Computed values

Q: What does TASK give for a neutral F self-interstitial in rhombohedral F6 Fe1 Tl1 (R3̄) (32-site supercell)?
A: The calculated largest spacing between adjacent energy levels near the Fermi level is 1.579 eV and the calculated occupied-unoccupied gap is 0.363 eV.

Q: What does MACE-MPA-0 (machine-learned potential) give for monoclinic Ge5 Si3 Sn4 (Cm)?
A: The formation enthalpy is 0.07 eV atom⁻¹.

Q: What does rev-vdW-DF2 give for LaPd2Ge (Pnma)?
A: The D(E) averaged from about 0.4 eV below to about 0.4 eV above E_F is 0.422 states/eV per atom.

Q: What does HSE06 give for the (110) surface of cubic Ba1 Bi1 Hg1 Na1 (F4̄3m) (slab thickness = 8.5 Å)?
A: The surface energy is 0.37 J/m2.